Computed values

Q: What does HSE06@PBE give for TaLaO₄(100) (space group I4̄m2, tetragonal) (4.0 Å film)?
A: The theoretical band gap is 5.78 eV.

Task: estimate the r²SCAN0 result for Bi₃SbTe₆ (space group Pm, monoclinic).
Answer: theoretical band gap 1.41 eV

Q: What does LDA give for ScYSi₃N₄O₃ (space group Cmm2, orthorhombic)?
A: The theoretical band gap is 2.39 eV.

Task: estimate the PBEsol result for rock-salt LaN (space group Fm3̄m, cubic).
Answer: theoretical band gap 0.00 eV